## tetragonal Ca2Pt7GaSi3 in I-4m2
r2SCAN meta-GGA results
worst-axis ρ_0λ: 105 ×10⁻¹⁶ Ω m²